Calculated properties

Compound & Theory & Remark & Enthalpy change at 298 K from the separated reactants to the singlet activated complex of step 1 of 2 [kJ/mol] \\
\hline
gas-phase ligand-exchange reaction Rh(CH$_2$CHCH$_2$)$_3$ + AlH$_3$ → RhH(CH$_2$CHCH$_2$)$_2$ + AlH$_2$(CH$_2$CHCH$_2$) & PBE0-D3(BJ)//ωB97X-D3(BJ) & not checked against measurements; one step's saddle wasn't found in DFT & -19.9 \\